DFT results

| compound | symmetry | functional | result |
|---|---|---|---|
| lanthanum gallium germanide LaGaGe | P3m1 | r²SCAN | interband imaginary permittivity ε″ at 3 eV 16; interband imaginary permittivity ε″ at 5 eV 10 |
| intermetallic Ti$_2$CoAg | P4/mmm | r²SCAN | interband imaginary permittivity ε″ at 0.5 eV 80; interband imaginary permittivity ε″ at 0.75 eV 48; interband imaginary permittivity ε″ at 1 eV 26; interband imaginary permittivity ε″ at 1.25 eV 20; interband imaginary permittivity ε″ at 1.5 eV 18; interband imaginary permittivity ε″ at 2 eV 16 |
| yttrium scandium hafnium arsenide YSc$_2$HfAs$_4$ | P2/m | r²SCAN | interband imaginary permittivity ε″ at 3 eV 11; interband imaginary permittivity ε″ at 5 eV 9.3 |
| intermetallic ScNiAl$_2$ | Cmcm | r²SCAN | interband imaginary permittivity ε″ at 3 eV 11; interband imaginary permittivity ε″ at 5 eV 11 |
| ZrNbW4 | F-43m | r²SCAN | interband imaginary permittivity ε″ at 0.5 eV 17; interband imaginary permittivity ε″ at 0.75 eV 17; interband imaginary permittivity ε″ at 1 eV 19; interband imaginary permittivity ε″ at 1.25 eV 24; interband imaginary permittivity ε″ at 1.5 eV 32; interband imaginary permittivity ε″ at 2 eV 33 |
| nickel aluminum silicide Ni$_8$AlSi$_2$ | Immm | r²SCAN | interband imaginary permittivity ε″ at 3 eV 8.1; interband imaginary permittivity ε″ at 5 eV 7.4 |
| lithium rhodium silicide LiRh$_3$Si$_2$ | P$\bar{3}$m1 | r²SCAN | interband imaginary permittivity ε″ at 3 eV 15; interband imaginary permittivity ε″ at 5 eV 7.9 |
| magnesium gallium germanide Mg$_2$GaGe | P2$_1$/m | r²SCAN | interband imaginary permittivity ε″ at 3 eV 33; interband imaginary permittivity ε″ at 5 eV 5.7 |
| intermetallic AuZn$_4$ | I4/m | r²SCAN | interband imaginary permittivity ε″ at 0.5 eV 63; interband imaginary permittivity ε″ at 0.75 eV 79; interband imaginary permittivity ε″ at 1 eV 71; interband imaginary permittivity ε″ at 1.25 eV 50; interband imaginary permittivity ε″ at 1.5 eV 35; interband imaginary permittivity ε″ at 2 eV 19 |
| lithium scandium tin germanide Li$_3$Sc$_3$SnGe$_2$ | P$\bar{6}$2m | r²SCAN | interband imaginary permittivity ε″ at 3 eV 12; interband imaginary permittivity ε″ at 5 eV 7.4 |
| Sc$_4$PtGeO | Cmcm | r²SCAN | interband imaginary permittivity ε″ at 3 eV 11; interband imaginary permittivity ε″ at 5 eV 9.8 |
| intermetallic Mg$_6$Ag$_2$Ga | Immm | r²SCAN | interband imaginary permittivity ε″ at 0.5 eV 145; interband imaginary permittivity ε″ at 0.75 eV 97; interband imaginary permittivity ε″ at 1 eV 73; interband imaginary permittivity ε″ at 1.25 eV 48; interband imaginary permittivity ε″ at 1.5 eV 35; interband imaginary permittivity ε″ at 2 eV 16 |
| intermetallic VMo$_2$Al | P4$_2$/mmc | r²SCAN | interband imaginary permittivity ε″ at 0.5 eV 90; interband imaginary permittivity ε″ at 0.75 eV 78; interband imaginary permittivity ε″ at 1 eV 55; interband imaginary permittivity ε″ at 1.25 eV 48; interband imaginary permittivity ε″ at 1.5 eV 39; interband imaginary permittivity ε″ at 2 eV 31 |
| ScPd2Pb | Fm-3m | r²SCAN | interband imaginary permittivity ε″ at 0.5 eV 57; interband imaginary permittivity ε″ at 0.75 eV 34; interband imaginary permittivity ε″ at 1 eV 13; interband imaginary permittivity ε″ at 1.25 eV 13; interband imaginary permittivity ε″ at 1.5 eV 32; interband imaginary permittivity ε″ at 2 eV 9.7 |
| plutonium boride PuB$_4$ | P4/mbm | r²SCAN | interband imaginary permittivity ε″ at 0.5 eV 29; interband imaginary permittivity ε″ at 0.75 eV 28; interband imaginary permittivity ε″ at 1 eV 26; interband imaginary permittivity ε″ at 1.25 eV 24; interband imaginary permittivity ε″ at 1.5 eV 27; interband imaginary permittivity ε″ at 2 eV 19 |
| intermetallic BaMgGa | Pnma | r²SCAN | interband imaginary permittivity ε″ at 3 eV 12; interband imaginary permittivity ε″ at 5 eV 3.6 |
| intermetallic Ca$_2$Cu$_4$AgGa$_3$ | P$\bar{4}$m2 | r²SCAN | interband imaginary permittivity ε″ at 3 eV 5.0; interband imaginary permittivity ε″ at 5 eV 5.1 |
| Sn4BiSb2 | R-3m | r2SCAN+rVV10 | interband imaginary permittivity ε″ at 3 eV 4.4; interband imaginary permittivity ε″ at 5 eV 3.2 |
| silver tin antimonide Ag$_4$SnSb | P4mm | r²SCAN | interband imaginary permittivity ε″ at 3 eV 9.6; interband imaginary permittivity ε″ at 5 eV 5.3 |
| Hf$_5$Ge$_2$Si$_2$ | Cmce | r²SCAN | interband imaginary permittivity ε″ at 3 eV 13; interband imaginary permittivity ε″ at 5 eV 10 |
| intermetallic Sc$_6$Cu$_5$Al | Cmmm | r²SCAN | interband imaginary permittivity ε″ at 0.5 eV 74; interband imaginary permittivity ε″ at 0.75 eV 33; interband imaginary permittivity ε″ at 1 eV 16; interband imaginary permittivity ε″ at 1.25 eV 13; interband imaginary permittivity ε″ at 1.5 eV 11; interband imaginary permittivity ε″ at 2 eV 10 |
| tetragonal Ag1 N1 Sc1 Zr2 | P4/mmm | r²SCAN | interband imaginary permittivity ε″ at 0.5 eV 13; interband imaginary permittivity ε″ at 0.75 eV 21; interband imaginary permittivity ε″ at 1 eV 22; interband imaginary permittivity ε″ at 1.25 eV 19; interband imaginary permittivity ε″ at 1.5 eV 18; interband imaginary permittivity ε″ at 2 eV 15 |
| intermetallic CaAu$_2$Bi$_2$ | P2$_1$/m | r2SCAN+rVV10 | interband imaginary permittivity ε″ at 0.5 eV 38; interband imaginary permittivity ε″ at 0.75 eV 39; interband imaginary permittivity ε″ at 1 eV 37; interband imaginary permittivity ε″ at 1.25 eV 39; interband imaginary permittivity ε″ at 1.5 eV 31; interband imaginary permittivity ε″ at 2 eV 22 |
| Ba2Cu7Al12 | P-6 | r²SCAN | interband imaginary permittivity ε″ at 0.5 eV 119; interband imaginary permittivity ε″ at 0.75 eV 75; interband imaginary permittivity ε″ at 1 eV 60; interband imaginary permittivity ε″ at 1.25 eV 38; interband imaginary permittivity ε″ at 1.5 eV 31; interband imaginary permittivity ε″ at 2 eV 28 |